First-principles data

Fr2TlF4 [I4/mmm] / r²SCAN / real part ε1 of the complex permittivity for 633 nm light: 1.7 / dielectric loss factor ε″ at 633 nm wavelength: 0.06
Ag3Au8Al2 [P2/m] / r²SCAN / real part ε1 of the complex permittivity for 633 nm light: -18 / dielectric loss factor ε″ at 633 nm wavelength: 10